First-principles data

## bixbyite diindium trioxide (space group Ia-3), Au-on-In substitution, indium site of S6 point symmetry, uncharged defect
r2SCAN meta-GGA results
smallest eigenvalue of the on-site force-constant matrix of Au: 12.4 eV/Å²
on-site IFC of Au (intermediate axis): 31.0 eV/Å²
maximum principal value of the onsite force-constant tensor Φii of the gold atom: 34.2 eV/Å²